Simulation summary

r2SCAN meta-GGA run on Ba3BiTe2O9 [P-3m1] finished: D(EF) = 0.10 per eV per atom
r2SCAN meta-GGA run on Mg6RhAg [#139] finished: D(EF) = 0.32 per eV per atom
r2SCAN meta-GGA run on Nb3Fe8Pt [#156] finished: D(EF) = 1.02 per eV per atom
r2SCAN meta-GGA run on ScNi4Sb [F-43m] finished: D(EF) = 0.56 per eV per atom
r2SCAN meta-GGA run on TiNb12Al3 [#47] finished: D(EF) = 1.17 per eV per atom
r2SCAN meta-GGA run on La6Co2Au [Immm] finished: D(EF) = 0.83 per eV per atom
r2SCAN meta-GGA run on LaYCo2Ge4 [#38] finished: D(EF) = 0.42 per eV per atom
r2SCAN meta-GGA run on Sr2ZnGa3Ge4 [#115] finished: D(EF) = 0.21 per eV per atom
r2SCAN meta-GGA run on Sr2Pt4CuP3 [#115] finished: D(EF) = 0.40 per eV per atom
r2SCAN meta-GGA run on Mg8RhBi2 [#12] finished: D(EF) = 0.29 per eV per atom
r2SCAN meta-GGA run on V6Mo [#12] finished: D(EF) = 1.23 per eV per atom
r2SCAN meta-GGA run on V12WSn3 [#47] finished: D(EF) = 1.04 per eV per atom